| compound | space group | system | functional | remark | net moment [μB per atom] |
|---|---|---|---|---|---|
| CuCrO2 | Cmcm | +3% uniaxial deformation along [100] | PBEsol | - | 0.0 |
| BaRuPb2O6 | R-3 | - | HSE06 | - | 0.2 |
| BaSrCrTaO6 | F-43m | at 4 GPa | mTASK | not the ground state | 0.3 |
| VPd3 | Pm-3m | +1.5% uniaxial deformation along [111] | HISS | not the ground state; doubtful | 0.8 |